orthorhombic Sr$_{3}$AsP (No. 59) by SevenNet-0 (machine-learned potential) → V/N 32.7 Å3/atom